At the transition-state theory on r²SCAN+rVV10 level, the reaction O-H* + O-Al(NMe2)2* → (O)2Al(NMe2)* + HNMe2 (later ligand exchange; following O-H* + Al(NMe2)3 → O-Al(NMe2)2* + HNMe2; the grafted Al is bonded to one O and one OH of the surface) on amorphous SiO2 with 4.1 OH per nm² (1.45 nm² cell) (remark: this method missed its lab check on barriers; may be largely strain; one patch of a glass that a learned potential made; the products lie above the transition state) shows a log10 of the rate constant of crossing the barrier in s⁻¹ (from the start of the path, 100 °C) of 11.2, a log10 of the rate constant of crossing the barrier in s⁻¹ (from the start of the path, 200 °C) of 11.6, a log10 of the rate constant of crossing the barrier in s⁻¹ (from the start of the path, 300 °C) of 11.9 and a log10 of the rate constant of crossing the barrier in s⁻¹ (from the start of the path, 400 °C) of 12.1.

According to DFT (r2SCAN), a Ga atom (bonded to 4 O; 2.46 Å from the defect) at interstitial H (charge +1; as a hydroxyl; nearest metals Ga at 2.5 Å, In at 2.7 Å, In at 2.9 Å, Zn at 3.1 Å and Ga at 3.1 Å) in non-crystalline In–Ga–Zn oxide with [In]:[Ga]:[Zn] = 2:3:1 (remark: such values missed their lab check; a learned potential made the glass) has a quadrupole coupling C_Q of ⁷¹Ga of -25.1 MHz and a field-gradient asymmetry η of 0.66.

At the RPBE//rev-vdW-DF2 level, CH<sub>3</sub>CH<sub>2</sub>CH<sub>2</sub>* on Al-terminated NiAl(100) (remark: the same calculation in rev-vdW-DF2 missed its lab check) shows a formation energy (against CH4(g) and H2(g)) of 1.78 eV.

At the LAK ΔSCF on r²SCAN geometries level, a metal with a share of the trapped electrons at an O vacancy (charge 0) in non-crystalline In–Ga–Zn oxide with [In]:[Ga]:[Zn] = 2:1:3 (remark: not checked against measurements; a learned potential made the glass; some sites may ionize in a larger cell; some sites include a lasting rearrangement of the glass) shows a core-level In 3d binding-energy shift (relative to its element's mean in the defect-free film, mean over 24 sites where that is In) of -0.43 eV, a core-level In 3d binding-energy shift (relative to its element's mean in the defect-free film, lowest of 24 sites where that is In) of -0.77 eV, a core-level In 3d binding-energy shift (relative to its element's mean in the defect-free film, highest of 24 sites where that is In) of 0.03 eV, a scatter (1σ) of the core-level In 3d binding-energy shift (over 24 sites where that is In) of 0.24 eV, a core-level In 3d binding-energy shift (relative to its element's mean in the defect-free film, mean over the 4 sites where it's bonded to 3 O) of -0.38 eV and a core-level In 3d binding-energy shift (relative to its element's mean in the defect-free film, mean over the 15 sites where it's bonded to 4 O) of -0.40 eV.

At the hybrid DFT (HSE06) level, the vacancy-indium pair (V<sub>Zn</sub>–In<sub>Zn</sub>) in zincite (ZnO) (net spin moment: 2 μB for charge +1, 1 μB for charge 0) shows a mass-weighted displacement ΔQ between the charge states (+1/0) of 2.56 amu^½ Å and a largest displacement of an atom between the charge states (+1/0) of 0.16 Å.

According to r²SCAN+rVV10//rev-vdW-DF2, the reaction CHCOH* → CHCO* + H* on Al/Ru-terminated RuAl(110) (remark: the same calculation in rev-vdW-DF2 missed its lab check; the slab's lower magnetic state isn't used) has an activation barrier from the adsorbed reactant of 1.01 eV and an energy of the transition state relative to the gas-phase reactant of -2.73 eV.

According to RPBE-D3//r²SCAN+rVV10, CF3 adsorbed on amorphous Al2O3 with 7.2 OH per nm² (coverage 0.90 per nm², reacted: split into COF2 (with O from the surface, unbound) and F (on Al), 1 C-F bond opened) (remark: not checked against measurements; electrons probably enter the slab's conduction band, so it's sensitive to the cell and method; one small patch, and a learned potential made the glass; the surface is metastable, as it has a lower form; other products may be lower) has a reactive adsorption energy from the gas (negative if exothermic) of -0.43 eV.

At the HISS level, a near-interface Hf-O bond (regular, non-defective) in the HfO<sub>2</sub>/InAs(001) stack with the In-terminated substrate (3.2 Å into the amorphous HfO2 from interface 1, the upper cation-terminated (001) face of InAs against HfO2, total charge 0, reaction: among the atoms of Hf-O + H2, a step that breaks In-O, In-O, O-Hf, O-Hf, Hf-O and H-H and forms In-O, In-H, O-Hf, O-H, O-Hf, Hf-O and Hf-O) (remark: one path at one site in one model; a more direct path may be much lower; not checked against measurements) shows a forward barrier of 1.00 eV and a reverse barrier of 0.60 eV.

At the PBEsol on HSE06 geometries level, a silicon-on-phosphorus substitution (Si<sub>P</sub>) in zincblende InP [F-43m] (charge 0, spin 1/2, about Cs symmetry, nucleus: P with 4 In at 2.56 to 2.59 Å, 4.14 Å from the atom with the most spin, mean of 2 alike) (remark: sensitive to the k-mesh) shows a net spin on the atom (in its Voronoi cell) of 0.044 electrons.

According to binary-encounter-Bethe (BEB) theory on Hartree-Fock orbitals with an ωB97M-V threshold, gaseous RhCp(vtms)(CO) (name: carbonyl(cyclopentadienyl)(vinyltrimethylsilane)rhodium) (remark: not checked against measurements) has a peak total electron-impact ionization cross section of 34.5 Å² and an electron energy at the peak of the ionization cross section of 76 eV.

At the DFT (PBEsol) level, a single Au adatom at an A step (with a square microfacet) of Hf(0001) shows a distance to the nearest Hf atom (at the step's foot) of 2.75 Å and a magnitude of its Hirshfeld spin moment (at the step's foot) of 0.00 μB.

At the DFT (r2SCAN) level, an In atom (bonded to 5 O; 2.83 Å from the defect) at an O vacancy (charge +2; the missing O was bonded to 3 In; nearest metals In at 2.1 Å, In at 2.2 Å, In at 2.4 Å, In at 2.8 Å and In at 3.3 Å) in glassy In<sub>2</sub>O<sub>3</sub> (remark: not checked against measurements; a learned potential made the glass; without the cell's charged background, about 0.2 eV higher per unit of positive charge; with the core hole its sign may differ) shows an initial-state In 1s binding-energy shift (relative to its element's mean in the defect-free film) of 0.09 eV and an initial-state In 1s binding-energy shift (relative to the same atom without the defect) of 0.22 eV.